Computed values

At the optB88-vdW//rev-vdW-DF2 level, the reaction C2H5* → C2H4* + H* on Ir(100) (remark: the same calculation in rev-vdW-DF2 missed its lab check) shows an activation barrier from the adsorbed reactant of 0.35 eV.
According to optB88-vdW//rev-vdW-DF2, the reaction Rh(CH2CHCHCH2)(Cp)* → Rh(CH2CHCHCH)(Cp)* + H* on Rh(111) precovered with 1.9 (Cp) per nm² (slab cell with a surface area of 1.57 nm²) (remark: the same calculation in rev-vdW-DF2 missed its lab check on clean surfaces' barriers; an adsorbate's ring lies on the surface, and has nearly left its metal; an adsorbed state may be short-lived) has an activation barrier from the adsorbed reactant of 0.75 eV.
At the RPBE//rev-vdW-DF2 level, H$_2$O(ads) → OH(ads) + H(ads) on Ru(0001) with 0.6 nm⁻² of preadsorbed para-cymene (1.59 nm² cell, cymene: p-cymene) shows an activation barrier from the adsorbed reactant of 0.76 eV and a reverse activation barrier from the separately adsorbed products of 1.02 eV.